Computed values

formula & system & functional & remark & +2/+1 CTL referenced to the 4H-SiC VBM [eV] & +1/0 CTL referenced to the 4H-SiC VBM [eV] & 0/-1 CTL referenced to the 4H-SiC VBM [eV] \\
\hline
Si vacancy near the interface of SiO2 on 4H-SiC(11-20) & 3.8 Å past interface 2 into 4H-SiC, position bonded to 4 carbon atoms & TASK & one site in one model; the defect moves or rebonds away from this site; the same calculation in HSE06 missed its lab check & 1.02 & 1.86 & 0.91 \\